Calculated properties

Within PET-OMat-S (machine-learned potential), Pd8CeLa3Cd4 [R-3m] is found to have an elastic constant C44 of 23.44 GPa, a Poisson's ratio from the Hill-averaged bulk and shear moduli of 0.332, a longitudinal sound velocity v_l (polycrystalline) of 3.393 km/s, a v_t (polycrystal) of 1.703 km/s and an elastic Debye temperature θ_D of 202.4 K.
AlNi2Pd [P4/mmm] was studied in PET-OMat-S (machine-learned potential), where its elastic constant C44 equals 101.0 GPa, its Poisson's ratio from the Hill-averaged bulk and shear moduli equals 0.336, its longitudinal sound velocity v_l (polycrystalline) equals 5.667 km/s, its v_t (polycrystal) equals 2.819 km/s and its elastic Debye temperature θ_D equals 405.9 K.
Cd2InFe3 [P4/mmm] was studied in SevenNet-l3i5 (machine-learned potential), where its elastic constant C44 equals 75.24 GPa, its Poisson's ratio from the Hill-averaged bulk and shear moduli equals 0.355, its longitudinal sound velocity v_l (polycrystalline) equals 4.697 km/s, its v_t (polycrystal) equals 2.227 km/s and its elastic Debye temperature θ_D equals 296.2 K.
PtTiS2Se2 [P-3m1] (at the lattice parameters of TiSnS2Se2) was studied in rVV10, where its elastic constant C44 equals 4.78 GPa and its Poisson's ratio from the Hill-averaged bulk and shear moduli equals 0.211.
Cr2W3 [P4/mmm] was studied in PET-OMat-S (machine-learned potential), where its elastic constant C44 equals 107.7 GPa, its Poisson's ratio from the Hill-averaged bulk and shear moduli equals 0.304, its longitudinal sound velocity v_l (polycrystalline) equals 5.358 km/s, its v_t (polycrystal) equals 2.843 km/s and its elastic Debye temperature θ_D equals 389.1 K.
Within EAM (force field), Pd7Ta [I4/mmm] is found to have an elastic constant C44 of 70.96 GPa, a Poisson's ratio from the Hill-averaged bulk and shear moduli of 0.418, a longitudinal sound velocity v_l (polycrystalline) of 4.136 km/s, a v_t (polycrystal) of 1.549 km/s and an elastic Debye temperature θ_D of 211.4 K.
Within MACE-MPA-0 (machine-learned potential), HfTi5Fe4Cu2 [I4/mmm] is found to have an elastic constant C44 of 64.87 GPa, a Poisson's ratio from the Hill-averaged bulk and shear moduli of 0.318, a longitudinal sound velocity v_l (polycrystalline) of 5.413 km/s, a v_t (polycrystal) of 2.798 km/s and an elastic Debye temperature θ_D of 388.3 K.
ZnAu2IrSc4 [R-3m] was studied in PET-OMAD-S (machine-learned potential), where its elastic constant C44 equals 30.65 GPa, its Poisson's ratio from the Hill-averaged bulk and shear moduli equals 0.336, its longitudinal sound velocity v_l (polycrystalline) equals 4.157 km/s, its v_t (polycrystal) equals 2.066 km/s and its elastic Debye temperature θ_D equals 263.5 K.
Within DFT (PBEsol), InCuPdTi [F-43m] is found to have an elastic constant C44 of 81.84 GPa and a Poisson's ratio from the Hill-averaged bulk and shear moduli of 0.387.
Within r2SCAN meta-GGA, ZrPd3 [Pm-3m] is found to have an elastic constant C44 of 97.75 GPa, a Poisson's ratio from the Hill-averaged bulk and shear moduli of 0.306, a longitudinal sound velocity v_l (polycrystalline) of 5.306 km/s, a v_t (polycrystal) of 2.802 km/s and an elastic Debye temperature θ_D of 370.0 K.
Hg4Se2STe [I-42m] was studied in Stillinger-Weber (force field), where its elastic constant C44 equals 22.56 GPa, its Poisson's ratio from the Hill-averaged bulk and shear moduli equals 0.342, its longitudinal sound velocity v_l (polycrystalline) equals 3.087 km/s, its v_t (polycrystal) equals 1.512 km/s and its elastic Debye temperature θ_D equals 165.3 K.
ScHf4Fe5 [P4/mmm] was studied in MACE-MPA-0 (machine-learned potential), where its elastic constant C44 equals 71.78 GPa, its Poisson's ratio from the Hill-averaged bulk and shear moduli equals 0.261, its longitudinal sound velocity v_l (polycrystalline) equals 4.779 km/s, its v_t (polycrystal) equals 2.718 km/s and its elastic Debye temperature θ_D equals 361.4 K.
AlMn6Ge [P-6m2] was studied in MACE-MPA-0 (machine-learned potential) (remark: not the ground state), where its elastic constant C44 equals 42.73 GPa, its Poisson's ratio from the Hill-averaged bulk and shear moduli equals 0.281, its longitudinal sound velocity v_l (polycrystalline) equals 4.747 km/s, its v_t (polycrystal) equals 2.621 km/s and its elastic Debye temperature θ_D equals 380.0 K.
Within SevenNet-l3i5 (machine-learned potential), TiW2Al2 [P4/mbm] (remark: doubtful: it relaxed to a cell whose proportions differ from the given one's by over 8%) is found to have an elastic constant C44 of 154.9 GPa, a Poisson's ratio from the Hill-averaged bulk and shear moduli of 0.292, a longitudinal sound velocity v_l (polycrystalline) of 5.543 km/s, a v_t (polycrystal) of 3.003 km/s and an elastic Debye temperature θ_D of 399.7 K.
GaZnTi [P63/mmc] was studied in MACE-MPA-0 (machine-learned potential), where its elastic constant C44 equals 88.88 GPa, its Poisson's ratio from the Hill-averaged bulk and shear moduli equals 0.202, its longitudinal sound velocity v_l (polycrystalline) equals 5.815 km/s, its v_t (polycrystal) equals 3.554 km/s and its elastic Debye temperature θ_D equals 472.7 K.
FeCe2O4 [I4/mmm] was studied in SevenNet-l3i5 (machine-learned potential) (remark: doubtful: it relaxed to a cell whose proportions differ from the given one's by over 8%), where its elastic constant C44 equals 8.44 GPa, its Poisson's ratio from the Hill-averaged bulk and shear moduli equals 0.439, its longitudinal sound velocity v_l (polycrystalline) equals 4.618 km/s, its v_t (polycrystal) equals 1.521 km/s and its elastic Debye temperature θ_D equals 214.2 K.
Within Stillinger-Weber (force field), Hg6S5Te [R3] is found to have an elastic constant C44 of 19.75 GPa, a Poisson's ratio from the Hill-averaged bulk and shear moduli of 0.344, a longitudinal sound velocity v_l (polycrystalline) of 3.438 km/s, a v_t (polycrystal) of 1.675 km/s and an elastic Debye temperature θ_D of 188.3 K.
Ag6CaGe2 [P4/mmm] (at the lattice parameters of CaAg6Sn2) was studied in MACE-MPA-0 (machine-learned potential), where its elastic constant C44 equals 16.97 GPa, its Poisson's ratio from the Hill-averaged bulk and shear moduli equals 0.333, its longitudinal sound velocity v_l (polycrystalline) equals 2.758 km/s, its v_t (polycrystal) equals 1.380 km/s and its elastic Debye temperature θ_D equals 164.2 K.
Within HSE06 hybrid DFT, PdCaPO6 [P312] is found to have an elastic constant C44 of 48.62 GPa, a Poisson's ratio from the Hill-averaged bulk and shear moduli of 0.287, a longitudinal sound velocity v_l (polycrystalline) of 7.035 km/s, a v_t (polycrystal) of 3.846 km/s and an elastic Debye temperature θ_D of 568.1 K.
GaZnAg6 [P4/mmm] was studied in PET-MAD-S 1.6 (machine-learned potential), where its elastic constant C44 equals 36.97 GPa, its Poisson's ratio from the Hill-averaged bulk and shear moduli equals 0.366, its longitudinal sound velocity v_l (polycrystalline) equals 3.388 km/s, its v_t (polycrystal) equals 1.558 km/s and its elastic Debye temperature θ_D equals 204.2 K.
Within PET-OMat-S (machine-learned potential), Cd5MgSeTe5 [P3m1] is found to have an elastic constant C44 of 12.00 GPa, a Poisson's ratio from the Hill-averaged bulk and shear moduli of 0.330, a longitudinal sound velocity v_l (polycrystalline) of 3.221 km/s, a v_t (polycrystal) of 1.621 km/s and an elastic Debye temperature θ_D of 165.8 K.
SnGeSc4S8 [R3m] was studied in PET-MAD-S 1.6 (machine-learned potential), where its elastic constant C44 equals 11.16 GPa, its Poisson's ratio from the Hill-averaged bulk and shear moduli equals 0.366, its longitudinal sound velocity v_l (polycrystalline) equals 5.199 km/s, its v_t (polycrystal) equals 2.393 km/s and its elastic Debye temperature θ_D equals 281.3 K.
PtTa7 [I4/mmm] was studied in MACE-MPA-0 (machine-learned potential), where its elastic constant C44 equals 76.86 GPa, its Poisson's ratio from the Hill-averaged bulk and shear moduli equals 0.378, its longitudinal sound velocity v_l (polycrystalline) equals 4.385 km/s, its v_t (polycrystal) equals 1.942 km/s and its elastic Debye temperature θ_D equals 250.0 K.
WCo4Ti5 [P4/mmm] was studied in SevenNet-0 (machine-learned potential), where its elastic constant C44 equals 9.06 GPa, its Poisson's ratio from the Hill-averaged bulk and shear moduli equals 0.451, its longitudinal sound velocity v_l (polycrystalline) equals 5.042 km/s, its v_t (polycrystal) equals 1.507 km/s and its elastic Debye temperature θ_D equals 213.2 K.
Within MEAM (force field), hcp nickel [P63/mmc] is found to have an elastic constant C44 of 75.13 GPa, a Poisson's ratio from the Hill-averaged bulk and shear moduli of 0.283, a longitudinal sound velocity v_l (polycrystalline) of 5.930 km/s, a v_t (polycrystal) of 3.260 km/s and an elastic Debye temperature θ_D of 487.4 K. In the lab, Ni (Fm-3m) shows a longitudinal speed of sound of 5.8 km/s (isotropic material), a transverse speed of sound of 3 km/s (approximate) and a Debye temperature of 390 K (bulk value). In the lab, Ni (fcc, Fm-3m) shows a Poisson's ratio of 0.312.
Within MACE-MPA-0 (machine-learned potential), RhAg3Pd2 [P4/mmm] is found to have an elastic constant C44 of 61.48 GPa, a Poisson's ratio from the Hill-averaged bulk and shear moduli of 0.343, a longitudinal sound velocity v_l (polycrystalline) of 3.927 km/s, a v_t (polycrystal) of 1.921 km/s and an elastic Debye temperature θ_D of 252.6 K.
InMnGaF6 [P312] was studied in DFT-LDA, where its elastic constant C44 equals 13.85 GPa, its maximum atom-resolved spin moment equals 4.407 Bohr magnetons, its E_MAE (easy axis > 0) equals 0.001 meV per atom, its volumetric magnetocrystalline anisotropy K_mc (positive for easy axis, negative for easy plane) equals 0.015 MJ/m³, its orbital magnetic moment of the most magnetic element equals 0.004 Bohr magnetons and its Poisson's ratio from the Hill-averaged bulk and shear moduli equals 0.379.
Within MACE-MPA-0 (machine-learned potential), Cu5S4Te [I-4] is found to have an elastic constant C44 of 26.45 GPa, a Poisson's ratio from the Hill-averaged bulk and shear moduli of 0.386, a longitudinal sound velocity v_l (polycrystalline) of 4.354 km/s, a v_t (polycrystal) of 1.876 km/s and an elastic Debye temperature θ_D of 235.5 K.
AlIn5As4Sb2 [P3m1] was studied in DFT (PBEsol), where its elastic constant C44 equals 21.72 GPa, its Poisson's ratio from the Hill-averaged bulk and shear moduli equals 0.298, its empirically predicted hardness H_V equals 3.655 GPa, its longitudinal sound velocity v_l (polycrystalline) equals 3.949 km/s, its v_t (polycrystal) equals 2.117 km/s and its elastic Debye temperature θ_D equals 228.3 K.
AlNi2Ti3 [P4/mmm] was studied in PET-OMat-S (machine-learned potential), where its elastic constant C44 equals 63.96 GPa, its Poisson's ratio from the Hill-averaged bulk and shear moduli equals 0.349, its longitudinal sound velocity v_l (polycrystalline) equals 5.804 km/s, its v_t (polycrystal) equals 2.792 km/s and its elastic Debye temperature θ_D equals 383.4 K.
Zr3S [P6322] was studied in DFT (PBEsol), where its elastic constant C44 equals 43.79 GPa, its Poisson's ratio from the Hill-averaged bulk and shear moduli equals 0.347, its longitudinal sound velocity v_l (polycrystalline) equals 5.388 km/s, its v_t (polycrystal) equals 2.610 km/s and its elastic Debye temperature θ_D equals 316.2 K.
Within HSE06 hybrid DFT, Ta2Cr [I4/mmm] is found to have an elastic constant C44 of -10.69 GPa.